LuSi (space group Cmcm), Lu-rich by 0.2 at.%; RPBE + transition-state theory with r2SCAN vibrations (remark: the same calculation in r2SCAN missed its lab check on diffusion in compounds; a lower path may exist); Arrhenius activation energy at 300 °C of the net-transport (not tracer) diffusivity of Lu (along a) 3.12 eV; log10 of the net-transport (not tracer) diffusivity of Lu in cm²/s at 100 °C (along a) -45.6; log10 of the net-transport (not tracer) diffusivity of Lu in cm²/s at 300 °C (along a) -30.7; log10 of the net-transport (not tracer) diffusivity of Lu in cm²/s at 400 °C (along a) -26.7
LuAl$_3$ (space group Pm$\bar{3}$m), at stoichiometry; PBEsol + transition-state theory with r2SCAN vibrations (remark: the same calculation in r2SCAN missed its lab check on diffusion in compounds; a lower path may exist); Arrhenius activation energy at 300 °C of the net-transport (not tracer) diffusivity of Lu 4.32 eV; log10 of the net-transport (not tracer) diffusivity of Lu in cm²/s at 100 °C -55.3; log10 of the net-transport (not tracer) diffusivity of Lu in cm²/s at 300 °C -35.0; log10 of the net-transport (not tracer) diffusivity of Lu in cm²/s at 400 °C -29.3